Computed values

PBEsol on HSE06 geometries gives the Mg–Ti complex (Mg_Hf–Ti_Hf) in ordered Hf0.5Zr0.5O2 (space group No. 7) (polar orthorhombic phase, Hf and Zr in alternate (001) planes, charge -1, spin 1/2, about C1 symmetry, nucleus: Hf with 7 O at 2.02 to 2.28 Å, 2.28 Å from the atom with the most spin) (remark: this charge is never the stable one; the isotropic part lacks core polarization) an isotropic hyperfine coupling constant of ¹⁷⁷Hf of -12.8 MHz and a ¹⁷⁷Hf anisotropic hyperfine parameter b (A∥ = a + 2b) of -0.50 MHz.
PBEsol on HSE06 geometries gives In on Hf's site next to interstitial H in monoclinic HfO2 (space group P21/c) (charge +1, spin 1/2, about C1 symmetry, nucleus: Hf with 7 O at 2.07 to 2.20 Å, 2.07 Å from the atom with the most spin) (remark: the isotropic part lacks core polarization) an isotropic hyperfine coupling constant of ¹⁷⁷Hf of -17.4 MHz and a ¹⁷⁷Hf anisotropic hyperfine parameter b (A∥ = a + 2b) of 0.50 MHz.